First-principles data

ordered Hf₀.₅Zr₀.₅O₂ in Pc, no. 7, Si_Hf–Sc_Hf center, polar orthorhombic phase, Hf and Zr in alternate (001) planes, charge 0, spin 1/2, about C1 symmetry, nucleus: Hf with 7 O at 2.10 to 2.23 Å, 3.63 Å from the atom with the most spin / DFT-HSE06 (remark: a lower, rearranged state exists; the isotropic part lacks core polarization) / principal ¹⁷⁷Hf hyperfine value (smallest in size): -6.91 MHz / principal ¹⁷⁷Hf hyperfine value (middle in size): -7.54 MHz / principal ¹⁷⁷Hf hyperfine value (largest in size): -7.81 MHz
o-HfO₂ in Pca2₁, no. 29, Zr_Hf–Si_Hf center, charge +1, spin 1/2, about C1 symmetry, nucleus: Hf with 7 O at 2.10 to 2.24 Å, 3.62 Å from the atom with the most spin / DFT-HSE06 (remark: the electron may be partly the host's own; the isotropic part lacks core polarization) / principal ¹⁷⁷Hf hyperfine value (smallest in size): -7.52 MHz / principal ¹⁷⁷Hf hyperfine value (middle in size): -8.04 MHz / principal ¹⁷⁷Hf hyperfine value (largest in size): -8.41 MHz